Calculated properties

## Sc$_3$NiAl$_3$Si$_2$ [No. 189]
PBEsol results
formation energy per atom: -0.8 eV atom⁻¹

## ordered Cs$_2$Sr$_{0.5}$Ca$_{0.5}$MgBi$_2$ [No. 121]
rSCAN results
remark: doubtful: it includes the strain energy of another functional's geometry
formation energy per atom: -0.7 eV atom⁻¹

## Fe$_5$Co$_4$Pd [No. 83]
PBEsol results
formation energy per atom: 0.0 eV atom⁻¹

## ordered Mg$_2$RhSn$_{0.5}$Ge$_{0.5}$ [No. 187]
PET-OMat-S (machine-learned potential) results
formation energy per atom: -0.4 eV atom⁻¹

## ordered Ta$_{0.8}$Nb$_{0.2}$Ir [No. 123]
HSE06 results
remark: doubtful: it includes the strain energy of another functional's geometry
formation energy per atom: -0.7 eV atom⁻¹

## Ca$_2$PdAu [No. 225]
HSE06 results
remark: doubtful: it includes the strain energy of another functional's geometry
formation energy per atom: -0.7 eV atom⁻¹

## LaSc$_2$Ga$_4$ [No. 71]
PBEsol results
formation energy per atom: -0.6 eV atom⁻¹

## HfTa$_2$MoC$_3$ [No. 160]
OFR2 results
remark: doubtful: it includes the strain energy of another functional's geometry
formation energy per atom: -0.6 eV atom⁻¹

## MgRh$_2$Ni [No. 119]
PBEsol results
formation energy per atom: -0.1 eV atom⁻¹

## CdHgZn3Te5 [R3m]
r2SCAN+D4 results
formation energy per atom: -0.5 eV atom⁻¹

## Y2GeCl2 [P-3m1]
rVV10 results
formation energy per atom: -1.8 eV atom⁻¹

## W$_2$MoCrN$_4$ [No. 187]
HSE06 results
remark: doubtful: it includes the strain energy of another functional's geometry
formation energy per atom: -0.1 eV atom⁻¹

## ScNi$_2$P$_2$ [No. 139]
PET-OMat-S (machine-learned potential) results
formation energy per atom: -1.0 eV atom⁻¹

## W$_5$Ir$_4$Ni [No. 123]
PET-OMat-S (machine-learned potential) results
formation energy per atom: -0.2 eV atom⁻¹

## Y6MoO12 [R-3]
vdW-DF-cx results
remark: doubtful: it includes the strain energy of another functional's geometry
formation energy per atom: -3.6 eV atom⁻¹

## CaCdI$_4$ [No. 12]
PET-OMAD-S+D3(BJ) (machine-learned potential) results
formation energy per atom: -1.4 eV atom⁻¹

## Pt$_8$Ge [No. 139]
vdW-DF3-opt2 results
remark: doubtful: it includes the strain energy of another functional's geometry
formation energy per atom: -0.1 eV atom⁻¹

## FeCoNi [No. 123]
MACE-MPA-0 (machine-learned potential) results
formation energy per atom: 0.0 eV atom⁻¹

## HfPdAgIn [F-43m]
LDA results
remark: doubtful: it includes the strain energy of another functional's geometry
formation energy per atom: -0.4 eV atom⁻¹

## PbGeGa$_2$F$_{10}$ [No. 5]
SevenNet-0 (machine-learned potential) results
formation energy per atom: -2.4 eV atom⁻¹

## ZrTa2Nb3 [P4/mmm]
PBEsol results
formation energy per atom: 0.0 eV atom⁻¹

## Mg$_3$MnO$_4$ [No. 139]
r2SCAN results
remark: not the ground state
formation energy per atom: -2.7 eV atom⁻¹

## Al4B2As3Sb3 [Cm]
HSE06 results
remark: doubtful: it includes the strain energy of another functional's geometry
formation energy per atom: -0.1 eV atom⁻¹

## YNi$_4$ZnSn$_2$ [No. 166]
SevenNet-0 (machine-learned potential) results
formation energy per atom: -0.4 eV atom⁻¹

## Rh$_2$Au$_3$Zn$_4$ [No. 164]
PBEsol results
formation energy per atom: -0.3 eV atom⁻¹

## Sr$_2$SnO$_4$ [No. 138]
LDA results
remark: doubtful: it includes the strain energy of another functional's geometry
formation energy per atom: -2.8 eV atom⁻¹

## GeAsF$_5$ [No. 1]
SCAN results
remark: doubtful: it includes the strain energy of another functional's geometry
formation energy per atom: -2.2 eV atom⁻¹

## Sc$_7$Co$_2$S$_2$ [No. 44]
r2SCAN+rVV10 results
formation energy per atom: -0.9 eV atom⁻¹

## LiCo$_2$IO$_6$ [No. 146]
r2SCAN results
remark: doubtful: it includes the strain energy of another functional's geometry
formation energy per atom: -1.1 eV atom⁻¹

## Be$_2$ZnTe$_3$ [No. 9]
r2SCAN+rVV10 results
formation energy per atom: -0.5 eV atom⁻¹

## K$_2$CdSnS$_4$ [No. 82]
HSE06 results
formation energy per atom: -1.0 eV atom⁻¹

## Cu$_2$CrS$_4$ [No. 121], freestanding sheet, 1 layer thick
HSE06 results
remark: doubtful: it includes the strain energy of another functional's geometry
formation energy per atom: -0.3 eV atom⁻¹